gaseous WCl5(NHtBu)⁺ (doublet, cation of: (tert-butylamido)pentachlorotungsten) was studied in ωB97X-D3(BJ) (remark: the ion is at best metastable), where its shortest center-to-ligand W-Cl distance equals 2.198 Å, its longest center-to-ligand W–Cl distance equals 2.262 Å, its tungsten–nitrogen distance equals 2.203 Å, its smallest angle subtended at tungsten by two bonded chlorine atoms equals 89 degrees, its largest chlorine–tungsten–chlorine bond angle equals 167 degrees and its min ∠Cl-W-N equals 80 degrees.